oxygen vacancy in amorphous InGaZnO₄ (cooling rate 3 K/ps), 168-atom sample no. 7; HSE06 (relaxed in HSE06) + transition-state theory with r2SCAN prefactors (remark: a learned potential made the glass; not checked against measurements); activation energy of the defect's diffusivity (charge +2, 100 to 400 °C): 1.33 eV; log10 of the diffusivity's Arrhenius prefactor in cm²/s (charge +2, 100 to 400 °C): -2.5